CGe8Si3 (space group P3m1) by DFT-PBEsol => ΔEf 0.2 eV per atom
rhombohedral cadmium metagermanate (CdGeO₃) (space group No. 167) by LDA (VWN) => hole effective mass mh* harmonically averaged over directions 1.836 m_e
monoclinic C₂MgN₂Se₂ (space group No. 14) by r²SCAN+D3(BJ)-ATM => atomic volume 20 Å³ per atom
C12H8Br2AgN4 (space group P-1) by HSE06+D3(BJ) (remark: doubtful: a missing or small moment may come from starting with too little spin, or none) => density of states within about 0.4 eV of the Fermi energy 0.104 states/eV per atom